First-principles data

formula, method, remark, result
Pm-3m KMgF3(100) deposited on Fm-3m BaO(100), r2SCAN+rVV10, -, work of separation 1.88 J/m²; shortest distance across 2.06 Å; interface dipole 1.37 eV
Fm-3m SrSe(100) deposited on P2_1/c LaVO4(001), r2SCAN+rVV10, -, work of separation 0.530 J/m²; shortest distance across 2.52 Å; interface dipole -0.315 eV
F-43m ZnSe(110) deposited on I4_1/a SrAu2O4(110), r2SCAN+rVV10, -, work of separation 1.36 J/m²; shortest distance across 1.81 Å; interface dipole 0.870 eV
Fm-3m SrO(100) deposited on R-3 ZnTiO3(0001), r2SCAN+rVV10, -, work of separation 1.22 J/m²; shortest distance across 1.91 Å; interface dipole -0.808 eV
Fm-3m Ir(111) deposited on P-1 CaGe2O5(010), r2SCAN+rVV10, this method failed a lab check: work of separation, work of separation 1.04 J/m²
P-3m1 TiTe2(0001) on P-3m1 CaMg2Bi2(0001), r2SCAN+rVV10, this method failed a lab check: work of separation, work of separation 0.506 J/m²
"F-43m ZnTe(110) on R-3m RbHoSe2(0001), fit 2", r2SCAN+rVV10, -, work of separation 0.142 J/m²; shortest distance across 3.48 Å; interface dipole 1.43 eV
Pm-3m Cu3Au(100) deposited on P6_3/mmc MnAs(10-10), r2SCAN+rVV10, -, work of separation 2.27 J/m²; shortest distance across 2.31 Å; contact potential -0.384 eV
"Fm-3m ThP(100) deposited on F-43m GaSb(100), coincidence cell 2", r2SCAN+rVV10, this method failed a lab check: work of separation, work of separation 1.49 J/m²
"Fm-3m Al(100) deposited on Fm-3m MgO(100), coincidence cell 2", r2SCAN+rVV10, this method failed a lab check: work of separation, work of separation 0.620 J/m²
Pm-3m TaIr3(100) deposited on I4/mmm NbPd3(001), r2SCAN+rVV10, -, work of separation 7.05 J/m²; shortest distance across 2.73 Å; contact potential 0.244 eV
P63/mmc MoS2(0001) on P21/m V2O5(001), r2SCAN+rVV10, -, work of separation 0.213 J/m²; shortest distance across 2.89 Å; interface dipole -1.63 eV
Fm-3m VH2(111) deposited on P6_3/mmc Li3As(10-10), r2SCAN+rVV10, this method failed a lab check: work of separation, work of separation 0.567 J/m²
R-3c TeO3(11-20) on Pm-3m SrZrO3(110), r2SCAN+rVV10, -, work of separation 2.36 J/m²; shortest distance across 1.88 Å; interface dipole 3.30 eV
Fm-3m MgO(100) deposited on F-43m ZnSe(110), r2SCAN+rVV10, -, work of separation 0.281 J/m²; shortest distance across 2.95 Å; interface dipole -0.0435 eV
R-3c GaF3(01-12) deposited on R-3c IrF3(01-12), r2SCAN+rVV10, -, work of separation 2.20 J/m²; shortest distance across 1.89 Å; interface dipole 0.505 eV
P6_3/mmc NbSe2(0001) deposited on P6_3/mmc InSe(0001), r2SCAN+rVV10, this method failed a lab check: work of separation, work of separation 0.273 J/m²
Fm-3m NaCl(110) deposited on F-43m BAs(110), r2SCAN+rVV10, -, work of separation 0.298 J/m²; shortest distance across 1.92 Å; interface dipole -1.34 eV
Cmcm YGe3(021) on F-43m BeS(110), r2SCAN+rVV10, this method failed a lab check: work of separation, work of separation 0.346 J/m²
Fm-3m ScN(100) deposited on P4_2/mnm MgF2(100), r2SCAN+rVV10, -, work of separation 0.696 J/m²; shortest distance across 2.16 Å; interface dipole -1.29 eV
"Fm-3m PbF2(110) deposited on R-3m RbHoS2(10-14), coincidence cell 2", r2SCAN+rVV10, -, work of separation 0.774 J/m²; shortest distance across 2.20 Å; interface dipole -0.302 eV
I4/mmm NbPd3(001) deposited on Cmm2 V2MoO8(100), r2SCAN+rVV10, this method failed a lab check: work of separation, work of separation 3.02 J/m²
Pt(111) on scheelite-type CaWO4(001), r2SCAN+rVV10, this method failed a lab check: a work of adhesion's change between two substrates, work of separation 0.640 J/m²; work of adhesion (at most twice the metal's surface energy) 0.635 J/m²; contact angle 134 degrees
"P4/nmm BiOCl(001) on P4/nmm BiOI(001), fit 2", r2SCAN+rVV10, -, work of separation 0.193 J/m²; shortest distance across 3.51 Å; interface dipole 0.0440 eV